Computed values

1. amorphous In-Zn-O with In:Zn = 1:3, In atom (bonded to 6 O; 2.88 Å from the defect) at interstitial H (charge +1; as a hydroxyl; nearest metals Zn at 2.3 Å, Zn at 2.4 Å, In at 2.6 Å, In at 2.8 Å and In at 2.9 Å): HSE06 on r2SCAN geometries (remark: such values missed their lab check, which had only other elements; a learned potential made the glass) C_Q(¹¹⁵In) 261 MHz
2. amorphous In-Ga-Zn oxide (In:Ga:Zn = 3:2:1), In atom (bonded to 4 O; to 6 O without the defect; 2.04 Å from the defect) at an O vacancy (charge 0; the missing O was bonded to 2 In and 2 Ga; nearest metals Ga at 1.7 Å, Ga at 1.8 Å, In at 2.0 Å, In at 2.4 Å and In at 3.5 Å): HSE06 on r2SCAN geometries (remark: such values missed their lab check, which had only other elements; a learned potential made the glass; includes a lasting rearrangement of the glass; the sign means little, as η is near 1) C_Q(¹¹⁵In) -323 MHz
3. amorphous In-Ga-O with In:Ga = 3:1, In atom (bonded to 5 O; to 6 O without the defect; 2.36 Å from the defect) at an O vacancy holding one H (charge +1; as H on metal; the missing O was bonded to 4 In; nearest metals In at 2.2 Å, In at 2.3 Å, In at 2.3 Å, In at 2.4 Å and In at 3.6 Å): r2SCAN meta-GGA (remark: such values missed their lab check, which had only other elements; a learned potential made the glass) C_Q(¹¹⁵In) -245 MHz, EFG asymmetry parameter η 0.61
4. amorphous In-Ga oxide (In:Ga = 2:1), In atom (bonded to 5 O; 3.11 Å from the defect) at interstitial H (charge +1; as a hydroxyl; nearest metals In at 2.5 Å, In at 2.6 Å, In at 2.8 Å, Ga at 2.8 Å and In at 3.1 Å): r2SCAN meta-GGA (remark: such values missed their lab check, which had only other elements; a learned potential made the glass) C_Q(¹¹⁵In) -323 MHz, EFG asymmetry parameter η 0.79
5. amorphous In-Zn-O with In:Zn = 5:1, In atom (bonded to 5 O at 2.10 to 2.21 Å), undefected host, quenched structure no. 6: r2SCAN meta-GGA (remark: such values missed their lab check, which had only other elements; a learned potential made the glass) C_Q(¹¹⁵In) 132 MHz, EFG asymmetry parameter η 0.68
6. amorphous In-Ga-O with In:Ga = 1:2, In atom (neighbours O at 2.06, 2.15, 2.18, 2.19, 2.20 and 2.29 Å; nearest metal Ga at 3.00 Å; 3.15 Å from the defect) at interstitial H (charge +1; as a hydroxyl; nearest metals Ga at 2.5 Å, Ga at 2.6 Å, Ga at 2.8 Å, Ga at 2.9 Å and In at 3.1 Å): HSE06 on r2SCAN geometries (remark: such values missed their lab check, which had only other elements; a learned potential made the glass; includes a lasting rearrangement of the glass) C_Q(¹¹⁵In) 209 MHz, EFG asymmetry parameter η 0.49
7. amorphous In-Zn-O with In:Zn = 2:1, In atom (bonded to 6 O; 3.71 Å from the defect) at an O vacancy holding one H (charge -1; as H on metal; the missing O was bonded to 2 In and 1 Zn; nearest metals In at 1.4 Å, In at 2.0 Å, Zn at 3.1 Å, Zn at 3.2 Å and In at 3.7 Å): HSE06 on r2SCAN geometries (remark: such values missed their lab check, which had only other elements; a learned potential made the glass; metals trap two of the electrons, and in HSE06 such forms are almost never as stable as charge +1; includes a lasting rearrangement of the glass) C_Q(¹¹⁵In) 216 MHz
8. amorphous In-Ga-Zn oxide (In:Ga:Zn = 3:1:1), In atom (with a share of the trapped electrons; neighbours O at 2.05, 2.14, 2.26 and 2.26 Å; nearest metal In at 3.01 Å; 1.89 Å from the defect) at an O vacancy (charge 0; the missing O was bonded to 3 In; nearest metals In at 1.7 Å, In at 1.9 Å, In at 2.0 Å, In at 3.6 Å and Zn at 3.7 Å): HSE06 on r2SCAN geometries (remark: such values missed their lab check, which had only other elements; a learned potential made the glass) C_Q(¹¹⁵In) -181 MHz, EFG asymmetry parameter η 0.32
9. amorphous In-Zn-O with In:Zn = 1:2, In atom (bonded to 4 O; 3.42 Å from the defect) at interstitial H (charge -1; as H on metal; nearest metals Zn at 1.6 Å, In at 2.2 Å, Zn at 2.4 Å, In at 3.1 Å and Zn at 3.1 Å): HSE06 on r2SCAN geometries (remark: such values missed their lab check, which had only other elements; a learned potential made the glass; usually not the lowest form at this charge) C_Q(¹¹⁵In) -185 MHz
10. amorphous In-Ga oxide (In:Ga = 1:5), In atom (bonded to 6 O at 2.11 to 2.46 Å), defect-free, quenched sample 6: r2SCAN meta-GGA (remark: such values missed their lab check, which had only other elements; a learned potential made the glass) C_Q(¹¹⁵In) 180 MHz, EFG asymmetry parameter η 0.31
11. a-InGaZnO (In:Ga:Zn = 10:1:1), In atom (bonded to 6 O at 2.09 to 2.31 Å) (the higher in coupling of 2 such), undefected host, quenched structure no. 5: r2SCAN meta-GGA (remark: such values missed their lab check, which had only other elements; a learned potential made the glass) C_Q(¹¹⁵In) 208 MHz, EFG asymmetry parameter η 0.86
12. amorphous In2O3, In atom (bonded to 5 O; 3.42 Å from the defect) at an O vacancy (charge 0; the missing O was bonded to 4 In; nearest metals In at 1.7 Å, In at 2.0 Å, In at 2.3 Å, In at 2.7 Å and In at 3.4 Å): LAK on r2SCAN geometries (remark: such values missed their lab check, which had only other elements; a learned potential made the glass) C_Q(¹¹⁵In) 314 MHz
13. amorphous In-Ga-Zn oxide (In:Ga:Zn = 4:1:1), In atom (bonded to 6 O at 2.11 to 2.32 Å), defect-free, quenched sample 7: r2SCAN meta-GGA (remark: such values missed their lab check, which had only other elements; a learned potential made the glass) C_Q(¹¹⁵In) 138 MHz, EFG asymmetry parameter η 0.46
14. a-InGaZnO (In:Ga:Zn = 1:1:2), In atom (with a share of the trapped electrons; neighbours O at 2.11, 2.12 and 2.39 Å; nearest metal Zn at 2.68 Å; 1.38 Å from the defect) at an O vacancy with one H 4.8 Å away (charge -1; as H on metal; the missing O was bonded to 1 In and 2 Zn; the metals nearest to the vacant site are In at 1.4 Å, Zn at 2.0 Å, Zn at 2.5 Å, Zn at 3.1 Å and Zn at 3.3 Å): HSE06 on r2SCAN geometries (remark: such values missed their lab check, which had only other elements; a learned potential made the glass; metals trap two of the electrons, and in HSE06 such forms are almost never as stable as charge +1; the sign means little, as η is near 1) C_Q(¹¹⁵In) 403 MHz, EFG asymmetry parameter η 1
15. amorphous In-Zn-O with In:Zn = 1:1, In atom (bonded to 6 O; 3.49 Å from the defect) at an O vacancy with one H 2.0 Å away (charge -1; as H on metal; the missing O was bonded to 3 In and 1 Zn; the metals nearest to the vacant site are Zn at 1.5 Å, In at 2.0 Å, In at 2.3 Å, In at 2.8 Å and In at 3.0 Å): r2SCAN meta-GGA (remark: such values missed their lab check, which had only other elements; a learned potential made the glass; it may ionize in a larger cell; metals trap two of the electrons, and in HSE06 such forms are almost never as stable as charge +1) C_Q(¹¹⁵In) 136 MHz, EFG asymmetry parameter η 0.60
16. amorphous In-Ga-Zn oxide (In:Ga:Zn = 2:1:2), In atom (bonded to 5 O at 2.04 to 2.29 Å), defect-free, quenched sample 5: HSE06 on r2SCAN geometries (remark: such values missed their lab check, which had only other elements; a learned potential made the glass) C_Q(¹¹⁵In) 201 MHz